1. low-density a-InGaZnO₄ (ρ = 5.24 g/cm³), Ga atom (bonded to 4 O at 1.81 to 1.95 Å), quenched sample no. 6, free of defects: r2SCAN (remark: such values missed their lab check; a learned potential made the glass) quadrupole coupling C_Q of ⁷¹Ga 23.6 MHz, field-gradient asymmetry η 0.79